With rev-vdW-DF2, we obtain for CH₃CH(CH₃)NC(CH₃)NC(CH₂)CH₂/Cu(111) a shortest bond from adsorbate C to surface Cu of 2.10 Å, a shortest bond from adsorbate N to surface Cu of 2.04 Å, a longest C-C bond length within the adsorbate of 1.53 Å and a longest C-N bond length within the adsorbate of 1.47 Å.